Within r2SCAN meta-GGA, an O atom (bonded to 3 Ga; 3.81 Å from the defect) at interstitial H (charge -1; as a hydroxyl; nearest metals Ga at 2.4 Å, Ga at 2.5 Å, Ga at 2.5 Å, Ga at 2.6 Å and Zn at 2.6 Å) in amorphous ternary oxide containing gallium and zinc in a mole ratio of 5 to 1 (remark: such values missed their lab check; a learned potential made the glass; metals trap two of the electrons; includes a lasting rearrangement of the glass) is found to have a ¹⁷O quadrupolar coupling constant C_Q of 5.22 MHz and an electric field gradient asymmetry parameter of 0.18.
Within HSE06 on r²SCAN geometries, an O atom (of a hydroxyl; neighbours In at 2.14 Å (which has 5 O), In at 2.24 Å (6 O); H at 0.992 Å; 0.99 Å from the defect) at two interstitial H from a split H2 (charge 0; as one H on metal and a hydroxyl; the metals nearest to either H are Zn at 1.6 Å, Zn at 1.7 Å, In at 2.6 Å, Zn at 2.6 Å and In at 2.6 Å) in amorphous ternary oxide containing indium and zinc in a mole ratio of 2 to 1 (remark: such values missed their lab check; a learned potential made the glass; the sign means little, as η is near 1) is found to have a ¹⁷O quadrupolar coupling constant C_Q of 5.08 MHz and an electric field gradient asymmetry parameter of 0.77.
An O atom (bonded to 2 Ga and 1 Zn; 3.09 Å from the defect) at an O vacancy with one H 2.2 Å away (charge -1; as H on metal; the missing O was bonded to 1 Ga and 2 Zn; the metals nearest to the vacant site are Zn at 1.6 Å, Ga at 1.7 Å, Zn at 1.7 Å, Zn at 2.7 Å and Zn at 3.3 Å) in am-InGaZnO4 was studied in HSE06 on r²SCAN geometries (remark: such values missed their lab check; a learned potential made the glass; it may ionize in a larger cell; metals trap two of the electrons, and in HSE06 such forms are almost never as stable as charge +1), where its ¹⁷O quadrupolar coupling constant C_Q equals 4.57 MHz.
An O atom (bonded to 4 In; 2.88 Å from the defect) at interstitial H (charge +1; as a hydroxyl; nearest metals Ga at 2.6 Å, In at 2.7 Å, In at 2.8 Å, In at 2.9 Å and Zn at 3.3 Å) in amorphous In-Ga-Zn oxide (In:Ga:Zn = 5:1:6) was studied in HSE06 on r²SCAN geometries (remark: such values missed their lab check; a learned potential made the glass), where its ¹⁷O quadrupolar coupling constant C_Q equals 2.30 MHz.
Within HSE06 on r²SCAN geometries, an O atom (neighbours Zn at 2.04 Å (which has 5 O), Zn at 2.07 Å (4 O), In at 2.08 Å (5 O), Zn at 2.15 Å (4 O); 2.41 Å from the defect) at an O vacancy (charge +2; the missing O was bonded to 1 In and 3 Zn; nearest metals Zn at 2.2 Å, Zn at 2.2 Å, Zn at 2.3 Å, In at 2.4 Å and Zn at 3.0 Å) in amorphous indium gallium zinc oxide with an atomic ratio of In:Ga:Zn = 1:3:6 (remark: such values missed their lab check; a learned potential made the glass; includes a lasting rearrangement of the glass) is found to have a ¹⁷O quadrupolar coupling constant C_Q of -2.49 MHz and an electric field gradient asymmetry parameter of 0.44.
Within r2SCAN meta-GGA, an O atom (bonded to 3 In; 2.76 Å from the defect) (the lower in coupling of 2 such) at an O vacancy holding one H (charge +1; as H on metal; the missing O was bonded to 2 In and 1 Ga; nearest metals Ga at 1.9 Å, In at 2.1 Å, In at 2.2 Å, In at 3.4 Å and In at 3.6 Å) in amorphous In-Ga oxide (In:Ga = 2:1) (remark: such values missed their lab check; a learned potential made the glass) is found to have a ¹⁷O quadrupolar coupling constant C_Q of 2.55 MHz and an electric field gradient asymmetry parameter of 0.43.
Within HSE06 on r²SCAN geometries, an O atom (bonded to 3 Ga; 2.99 Å from the defect) at an O vacancy holding one H (charge +1; as H on metal; the missing O was bonded to 1 In and 3 Ga; nearest metals Ga at 1.9 Å, Ga at 2.1 Å, Ga at 2.5 Å, In at 2.5 Å and Ga at 3.2 Å) in amorphous indium gallium zinc oxide with an atomic ratio of In:Ga:Zn = 1:4:1 (remark: such values missed their lab check; a learned potential made the glass) is found to have a ¹⁷O quadrupolar coupling constant C_Q of 5.25 MHz.
Within LAK on r²SCAN geometries, an O atom (bonded to 4 In at 2.07 to 2.23 Å) in amorphous In-Zn oxide (In:Zn = 5:1) (defect-free, quenched sample 3) (remark: such values missed their lab check; a learned potential made the glass; the sign means little, as η is near 1) is found to have a ¹⁷O quadrupolar coupling constant C_Q of -1.42 MHz.
Within LAK on r²SCAN geometries, an O atom (bonded to 4 Zn; 2.97 Å from the defect) at an O vacancy holding one H (charge -1; as H on metal; the missing O was bonded to 1 In and 3 Zn; nearest metals Zn at 1.9 Å, Zn at 2.0 Å, Zn at 2.1 Å, In at 2.6 Å and Zn at 3.1 Å) in amorphous ternary oxide containing indium and zinc in a mole ratio of 1 to 5 (remark: such values missed their lab check; a learned potential made the glass; metals trap two of the electrons, and in HSE06 such forms are almost never as stable as charge +1) is found to have a ¹⁷O quadrupolar coupling constant C_Q of -1.82 MHz.
An O atom (bonded to 4 In; 2.53 Å from the defect) at an O vacancy holding one H (charge -1; as H on metal; the missing O was bonded to 4 In; nearest metals In at 1.9 Å, In at 2.1 Å, In at 2.4 Å, In at 2.9 Å and Ga at 3.5 Å) in amorphous In-Ga-Zn oxide (In:Ga:Zn = 3:2:1) was studied in LAK on r²SCAN geometries (remark: such values missed their lab check; a learned potential made the glass; it may ionize in a larger cell; metals trap two of the electrons, and in HSE06 such forms are almost never as stable as charge +1), where its ¹⁷O quadrupolar coupling constant C_Q equals 2.24 MHz.
An O atom (bonded to 4 In; 3.76 Å from the defect) at interstitial H (charge +1; as a hydroxyl; nearest metals Ga at 2.5 Å, In at 2.6 Å, In at 2.9 Å, In at 3.0 Å and In at 3.1 Å) in amorphous In-Ga oxide (In:Ga = 3:1) was studied in r2SCAN meta-GGA (remark: such values missed their lab check; a learned potential made the glass; the sign means little, as η is near 1), where its ¹⁷O quadrupolar coupling constant C_Q equals 1.98 MHz and its electric field gradient asymmetry parameter equals 1.
An O atom (bonded to 1 In and 3 Zn; to 1 In and 2 Zn without the defect; 2.70 Å from the defect) at interstitial H (charge -1; as a hydroxyl; nearest metals Ga at 2.3 Å, Zn at 2.4 Å, Zn at 2.7 Å, In at 2.8 Å and Ga at 2.8 Å) in amorphous In-Ga-Zn oxide (In:Ga:Zn = 1:3:2) was studied in HSE06 on r²SCAN geometries (remark: such values missed their lab check; a learned potential made the glass; metals trap two of the electrons, and in HSE06 such forms are almost never as stable as charge +1; includes a lasting rearrangement of the glass), where its ¹⁷O quadrupolar coupling constant C_Q equals -1.91 MHz.
Within LAK on r²SCAN geometries, an O atom (bonded to 4 Ga at 1.86 to 2.21 Å) in amorphous ternary oxide containing indium and gallium in a mole ratio of 1 to 2 (defect-free quenched configuration #8) (remark: such values missed their lab check; a learned potential made the glass) is found to have a ¹⁷O quadrupolar coupling constant C_Q of 2.61 MHz.
Within LAK on r²SCAN geometries, an O atom (bonded to 2 In and 2 Ga at 1.91 to 2.23 Å) in amorphous ternary oxide containing indium and gallium in a mole ratio of 1 to 5 (defect-free quenched configuration #3) (remark: such values missed their lab check; a learned potential made the glass) is found to have a ¹⁷O quadrupolar coupling constant C_Q of -2.86 MHz.
An O atom (bonded to 1 In, 1 Ga and 1 Zn; to 2 In, 1 Ga and 1 Zn without the defect; 3.13 Å from the defect) at interstitial H (charge -1; as a hydroxyl; nearest metals Zn at 2.6 Å, Zn at 2.7 Å, In at 2.7 Å, Ga at 3.0 Å and Zn at 3.2 Å) in amorphous indium gallium zinc oxide with an atomic ratio of In:Ga:Zn = 2:1:2 was studied in LAK on r²SCAN geometries (remark: such values missed their lab check; a learned potential made the glass; it may ionize in a larger cell; metals trap two of the electrons, and in HSE06 such forms are almost never as stable as charge +1; includes a lasting rearrangement of the glass), where its ¹⁷O quadrupolar coupling constant C_Q equals 3.11 MHz.
Within HSE06 on r²SCAN geometries, an O atom (bonded to 2 Ga and 1 Zn; 3.42 Å from the defect) at an O vacancy holding one H (charge +1; as H on metal; the missing O was bonded to 2 Ga and 1 Zn; nearest metals Ga at 1.5 Å, Ga at 2.1 Å, Zn at 2.3 Å, Ga at 3.3 Å and Ga at 3.4 Å) in amorphous Ga-Zn oxide (Ga:Zn = 1:1) (remark: such values missed their lab check; a learned potential made the glass) is found to have a ¹⁷O quadrupolar coupling constant C_Q of 5.39 MHz.